Within r²SCAN ΔSCF on r²SCAN+rVV10 geometries, a surface Ru atom (bonded to H, 6 Al and 4 Ru; level with the adsorbate-free surface's top heavy atom; one of 2 alike) beside reacted SiH3Cl (split into SiH (on Ru), 2 × H (on Ru) and Cl (on Al and Ru)) on bare RuAl(110) (coverage 1.00 per nm²) (remark: its lab check passed, but had no case like this; other products may be lower) is found to have a Ru 3d5/2 chemical shift referenced to the substrate's own Ru 3d5/2 line of -0.06 eV, a Ru 3d5/2 BE shift from the substrate line (initial-state part only) of 0.06 eV and a final-state (screening) contribution to the Ru 3d5/2 binding energy shift from the substrate line of -0.12 eV.